First-principles data

monoclinic InGaZnO4 (indium gallium zinc oxide) (P2/m, monoclinic), pair made of Ga-site Si and a missing O atom, ordered-cation model, O site with local environment Ga×1, In×3, mean 2.15 Å, N↑ − N↓ equivalent to 0 μB at q = +3 and 1 μB at q = +2 by HISS (remark: one charge is never the lowest (negative U); the pair isn't bound at some charges) → mass-weighted structural difference ΔQ = (Σ m_i ΔR_i²)^½ between charge states +3 and +2 5.12 amu^½ Å, largest atomic displacement between the +3 and +2 charge states 0.40 angstrom
near-interface V_As at the cation-terminated In0.5Ga0.5As(001)/Al2O3 interface, in the In0.5Ga0.5As slab, 7.9 Å away from its lower cation-terminated (001) boundary with Al2O3 (interface no. 2), bonded neighbours 2 Ga and 2 In by DFT-HSE06 (remark: one site in one model; one charge is only metastable; this method missed its lab check; includes rebonding) → mass-weighted atomic displacement on charge capture or emission, ΔQ (+1/-1) 12.0 amu^½ Å
GaN (gallium mononitride), Ga-site Pd, total magnetic moment 2 μB for q = +1 and 3 μB for q = 0 by DD-r2SCAN → mass-weighted structural difference ΔQ = (Σ m_i ΔR_i²)^½ between charge states +1 and 0 1.25 amu^½ Å, largest atomic displacement between the +1 and 0 charge states 0.15 angstrom
monoclinic HfO2 (P21/c), W on Hf's site, net spin 2 μB at charge -2 and 1 μB at charge -3, in a metastable form at charge -2 by DD-r2SCAN (remark: one charge is never the lowest (negative U); the same atoms are lower as another defect) → mass-weighted structural difference ΔQ = (Σ m_i ΔR_i²)^½ between charge states -2 and -3 9.04 amu^½ Å, largest atomic displacement between the -2 and -3 charge states 1.24 angstrom